Computed values

- BaGe₂F₆ [C2/c], (110) face, half a layer of F termination above GeF: DFT (r2SCAN) surface energy 0.2 J m-2
- YbPdGa [Pnma], (001) surface, ending in Ga over Pd: DFT (r2SCAN) surface energy 1.3 J m-2
- Bi₂Ca₃O [Cmcm], (021) face, Bi termination above Ca: r2SCAN+rVV10 surface energy 0.7 J m-2
- CrTiAs₂ [P3̄m1], (0001) face, half a layer of Cr termination above As: DFT (r2SCAN) surface energy 1.8 J m-2